{"formula": "Rh3Sn4", "sg": "C2/m", "xc": "r2SCAN", "bulk modulus K [GPa]": 120}
{"formula": "orthorhombic Ca₂AuZn₅", "sg": "Cmcm", "xc": "r2SCAN", "Au 5d orbital occupancy per atom": 9.8, "occupied Au 5d band center relative to the Fermi level [eV]": -4.72, "Zn 3d orbital occupancy per atom": 10, "occupied Zn 3d band center relative to the Fermi level [eV]": -7.49}
{"formula": "orthorhombic Y₂CoAu", "sg": "Amm2", "xc": "r2SCAN", "maximum local spin magnetic moment μ_spin within a sphere [μ_B]": 1.48}
{"formula": "triclinic Y₂S₆O₂₁", "sg": "P-1", "xc": "HSE06", "calculated Eg^dir [eV]": 7.42, "calculated energy gap including spin-orbit interaction [eV]": 7.39}
{"formula": "Ni", "sg": "P63/mmc", "measured": "Ni (Fm-3m): band gap 0 eV (a metal, no gap)", "xc": "HSE06", "calculated bandgap energy [eV]": 0.0}
{"formula": "tetragonal Nb₃Be₂", "sg": "P4/mbm", "xc": "r2SCAN", "partial DOS of Nb 4d states at EF per eV and Nb atom": 0.98}
{"formula": "cubic inverse Heusler Mn₂RhGa", "xc": "r2SCAN", "Ga 4p orbital occupancy per atom": 2.7, "occupied Ga 4p band center relative to the Fermi level [eV]": -3.66}
{"formula": "orthorhombic Nb₃Ni₂Pt₃", "sg": "Immm", "xc": "r2SCAN", "atomic volume [Å³/atom]": 15}
{"formula": "monoclinic CaSiAs₂", "sg": "C2/c", "xc": "r2SCAN", "Si 3p orbital occupancy per atom": 2.5, "As 4s orbital occupancy per atom": 1.6, "occupied As 4s band centre relative to the VBM [eV]": -10.47, "As 4p orbital occupancy per atom": 4.1, "occupied As 4p band centre relative to the VBM [eV]": -2.45}
{"formula": "HfPd9Al2", "sg": "P4/mmm", "xc": "r2SCAN", "plasma frequency [eV]": 3.71, "RMS Fermi velocity [×10⁵ m/s]": 3.82, "bulk resistivity × electron mean free path [×10⁻¹⁶ Ω m²]": 16.2, "minimum plasma energy ħω_p [eV]": 2.92, "Drude plasma energy (maximum over directions) [eV]": 4.04, "ρλ product along the best axis [×10⁻¹⁶ Ω m²]": 14.7}
{"formula": "BaUTaO6", "sg": "P-31c", "xc": "r2SCAN+U", "atomic volume [Å³/atom]": 17}
{"formula": "hexagonal Hf₅In₃P", "sg": "P6₃/mcm", "xc": "r2SCAN", "atomic volume [Å³/atom]": 21}